TaN(100) (cubic, clean, distorted), surface Ta atom (bonded to 5 N, and to F of the adsorbate; 0.5 Å below the adsorbate-free surface's top heavy atom) beside adsorbed atomic F, coverage 0.65 per nm² | r2SCAN ΔSCF on r2SCAN+rVV10 geometries (remark: its lab check passed, but had no case like this; the thin slab distorts; the surface is metastable, as it has a lower form; the slab is probably too thin, so it may be 0.4 eV off) | core-level Ta 4f7/2 binding-energy shift (relative to the substrate's own line): 0.31 eV | initial-state part of the Ta 4f7/2 shift (relative to the substrate's own line): 0.12 eV | final-state (screening) part of the Ta 4f7/2 shift (relative to the substrate's own line): 0.19 eV